Computed values

Task: estimate the PBEsol ΔSCF on r2SCAN+rVV10 geometries result for a surface Ir atom (bonded to H and 9 Ir; 0.1 Å above the adsorbate-free surface's top heavy atom) beside reacted HCl (split into Cl (on Ir) and H (on Ir)) on bare Ir(111) (coverage 0.98 per nm²) (remark: other products may be lower).
Answer: iridium 4f7/2 electron binding energy below the Fermi level after calibration against a single experimental peak 60.54 eV and EB(Ir 4f7/2) − EB(substrate Ir 4f7/2) -0.27 eV

Q: What does DD-RSH-CAM give for As_F in trigonal yttrium oxyfluoride?
A: The shortest As–Y bond length, q = -1 is 2.58 Å, the Δr(As) from the lattice site, q = -1 is 0.21 Å, the shortest As–Y bond length, q = -2 is 2.51 Å and the Δr(As) from the lattice site, q = -2 is 0.26 Å.

Task: estimate the ωB97M-V//r2SCAN+rVV10 result for the etch step (*O)Si(CH3)3 + HI(g) → (*O)SiI(CH3)2 + CH4(g) (HI replacing CH3) on α-cristobalite SiO2(101) with mixed OSiMe3/OH termination (2.4 and 2.4 nm⁻², respectively) (surface area of 1.63 nm² per cell) (remark: r2SCAN+rVV10 missed its lab check on barriers).
Answer: Ea from the adsorbed state 1.37 eV, transition-state energy vs. reactants at infinite separation 1.18 eV, reverse barrier height referenced to the adsorbed products 2.41 eV and maximum energy climb along the path through desorption, from any state to a later one 1.37 eV

Task: estimate the r2SCAN+rVV10 result for wurtzite Al0.75Sc0.25N with 16.7% Y on the cation sublattice ((0001) thin film under -3% biaxial strain, one quasirandom Al28Sc12Y8N48 supercell, monodomain state) (remark: not checked against measurements).
Answer: 33 component of the piezoelectric stress tensor e 1.73 C/m², 31 component of the piezoelectric stress tensor e -0.79 C/m², 15 component of the piezoelectric stress tensor e -0.59 C/m² and effective piezoelectric stress coefficient e31,f of a clamped film -1.72 C/m²